Simulation summary

tetragonal Cd5Li6Sb4Sn (I-4), species: H2O O2
functional: r2SCAN+rVV10
negative of the reaction energy for H2O uptake: 2.01 eV per molecule
H2O uptake by weight in the first reaction step: 1.2 %
negative of the reaction energy for O2 uptake: 8.84 eV per molecule
O2 uptake by weight in the first reaction step: 1.3 %